Computed values

| compound | method | theoretical smallest direct gap [eV] |
|---|---|---|
| monoclinic aluminium niobate | PBE | 3.853 |